* BiMn6O8(PO4) (F-43m): r2SCAN+U N(EF) with SOC 0.24 per eV per atom
* LaPd2Au2Zn (Cmmm): r2SCAN N(EF) with SOC 0.42 per eV per atom
* HfTi2Mn (Immm): r2SCAN N(EF) with SOC 0.62 per eV per atom, E_coh with spin-orbit coupling 4.70 eV atom⁻¹
* Pd8Sb2Te (C2/m): r2SCAN N(EF) with SOC 0.38 per eV per atom
* WNi9Sn2 (P4/mmm): r2SCAN N(EF) with SOC 0.83 per eV per atom
* W5Cr (Cmmm): r2SCAN N(EF) with SOC 0.44 per eV per atom, E_coh with spin-orbit coupling 6.82 eV atom⁻¹
* Rb2U3Po6 (C2/m): r2SCAN+rVV10 N(EF) with SOC 0.35 per eV per atom
* CuCrTe4 (C2/m): r2SCAN+rVV10 N(EF) with SOC 0.25 per eV per atom
* TiNiBi (Pmma): r2SCAN+rVV10 N(EF) with SOC 0.52 per eV per atom
* La3Sc2Sn3 (P63/mcm): r2SCAN N(EF) with SOC 0.58 per eV per atom
* Sr3CaSn12 (P4/mmm): r2SCAN N(EF) with SOC 0.24 per eV per atom
* W3MoMn8 (P3m1): r2SCAN N(EF) with SOC 0.93 per eV per atom
* Ca2Pt2AlSn3 (Cm): r2SCAN N(EF) with SOC 0.25 per eV per atom
* TaNb2Au (Cmmm): r2SCAN N(EF) with SOC 0.66 per eV per atom
* Ag3TeSe2 (C2/m): r2SCAN+rVV10 N(EF) with SOC 0.31 per eV per atom
* CoSn4 (P4/mmm): r2SCAN N(EF) with SOC 0.40 per eV per atom
* Ra6S5 (C2/m): r2SCAN+rVV10 N(EF) with SOC 0.34 per eV per atom
* W2MoTe2Se2S2 (P3m1): r2SCAN+rVV10 N(EF) with SOC 0.04 per eV per atom
* TaMnNi14 (P4/mmm): r2SCAN N(EF) with SOC 1.10 per eV per atom, E_coh with spin-orbit coupling 4.76 eV atom⁻¹
* FeNiIr2 (I4/mmm): r2SCAN N(EF) with SOC 0.60 per eV per atom, E_coh with spin-orbit coupling 5.58 eV atom⁻¹
* LuRhSn (P-62m): r2SCAN N(EF) with SOC 0.54 per eV per atom
* SrMg3Sn2 (C2/m): r2SCAN N(EF) with SOC 0.33 per eV per atom
* La6Bi2PTe3 (C2/m): r2SCAN+rVV10 N(EF) with SOC 0.41 per eV per atom
* KAgPb2 (Cmcm): r2SCAN N(EF) with SOC 0.25 per eV per atom
* LaPt4Al6 (P-6m2): r2SCAN N(EF) with SOC 0.38 per eV per atom, E_coh with spin-orbit coupling 5.28 eV atom⁻¹
* BaRh2Sn2 (Fddd): r2SCAN N(EF) with SOC 0.67 per eV per atom
* CaLaPtSi3 (Fmmm): r2SCAN N(EF) with SOC 0.19 per eV per atom, E_coh with spin-orbit coupling 5.16 eV atom⁻¹
* Ti5FeIr4 (P4/mmm): r2SCAN N(EF) with SOC 0.76 per eV per atom, E_coh with spin-orbit coupling 6.14 eV atom⁻¹
* Sr2RhIr3As4 (P-4m2): r2SCAN N(EF) with SOC 0.43 per eV per atom
* LaRhSn2 (Cmcm): r2SCAN N(EF) with SOC 0.45 per eV per atom
* Mg3Bi (Pm-3m): r2SCAN N(EF) with SOC 0.39 per eV per atom
* PtCu14Zn (Amm2): r2SCAN N(EF) with SOC 0.25 per eV per atom, E_coh with spin-orbit coupling 3.88 eV atom⁻¹